Formula & Symmetry & Functional & Remark & Bulk modulus [GPa] \\
\hline
Mn-Rh-Cd compound MnRh$_6$Cd$_5$ & Cmmm & PET-OMat-S (machine-learned potential) & - & 136 \\
Ti$_2$Nb$_2$C$_3$N & R$\bar{3}$m & SevenNet-0 (machine-learned potential) & - & 283 \\
Sr-Ca-Mg-In compound Sr$_3$CaMgIn$_3$ & R3m & GGA-PBEsol & - & 30 \\
ThNpO$_2$Se$_2$ & Imma & MACE-MPA-0 (machine-learned potential) & - & 100 \\
Ag$_3$Ga$_2$AlSe$_6$ (silver gallium aluminum selenide) & I$\bar{4}$ & GGA-PBEsol & - & 61 \\
Ti$_6$AlAs$_2$ (titanium aluminum arsenide) & P$\bar{6}$2m & HSE & - & 140 \\
Ca$_2$MgZnN (calcium magnesium zinc nitride) & P4/mmm & HSE & - & 55 \\
NaLiCuF$_6$ (sodium lithium copper fluoride) & P312 & SevenNet-0 (machine-learned potential) & doubtful: the cell is unstable against strain in DFT & 32 \\